First-principles data

1. příbramite (CuSbSe2) (Pnma), Te on Sb's site: r2SCAN+rVV10 with HSE06 band edges emission FWHM at room temperature for hole capture in charge state 0 0.31 eV
2. In3SeF7 (P3m1, #156): r2SCAN+rVV10 cell volume per atom 20.7 A^3/atom
3. K2AgAs3Se6 (P21/c, #14), missing silver atom, in the growth regime where the defect forms most readily: r2SCAN+rVV10 with HSE06 band edges (remark: further charges may be stable) midgap formation energy 0.08 eV
4. Be2SnGeAs4 (I-4), O on As's site, in the growth that favours it most: r2SCAN with HSE06 band edges midgap formation energy 3.29 eV
5. LaIr3B2 (P6/mmm), (0001) surface, ending in half a plane of Ir over LaB2: r2SCAN meta-GGA mean of the two principal surface stresses (tension positive) -1.5 N/m
6. rock-salt lead selenide (Fm-3m, #225), substitutional cobalt on the lead site: r2SCAN+rVV10 with HSE06 band edges unpaired-spin count for q = 0 3
7. RuxFe1−xSi (x = 0.5) (Pm-3m, #221), disordered solid solution: r2SCAN meta-GGA mean nearest-neighbour Ru–Si distance 2.48 Å, mean nearest-neighbour Fe–Si distance 2.43 Å
8. Mg2Rh5GeB2 (P4/mbm), (110) surface, ending in half a plane of Ge over MgRh2: r2SCAN meta-GGA work function Φ 4.54 eV
9. Fe0.25Sn0.75Pt3 (Pm-3m), random alloy: r2SCAN meta-GGA cell volume per atom 15.9 A^3/atom
10. delafossite copper aluminum oxide(11-20) surface (R-3m, #166), CuAlO2 termination above CuAlO2: r2SCAN meta-GGA computed E_gap at the surface 1.99 eV
11. B2 VRu(110) surface (Pm-3m, #221), VRu termination above VRu: r2SCAN meta-GGA work function Φ 4.80 eV
12. spinel magnesium gallate(100) surface, half a layer of Mg termination above 2 O, from the bulk band edges: r2SCAN meta-GGA valence band maximum below the vacuum level 6.94 eV
13. BiSbTe3(0001) surface (R3m, #160), Te termination above Sb, from the bulk band edges: r2SCAN+rVV10 CBM depth below vacuum 4.34 eV
14. delafossite AgAlO2 (R-3m), Ag vacancy: r2SCAN with HSE06 band edges (0/1-) thermodynamic transition level above the valence band edge 0.15 eV, (0/1-) thermodynamic transition level below the conduction band edge 2.65 eV
15. CuCoF4 (Cmmm), (110) surface, ending in F over Co, from the bulk band edges: r2SCAN+U valence band maximum below the vacuum level 6.96 eV
16. K2SeBr6 (potassium hexabromoselenate) (P4/mnc, #128), (101) facet, Br termination above KBr, from the bulk band edges: r2SCAN+rVV10 valence band maximum below the vacuum level 6.52 eV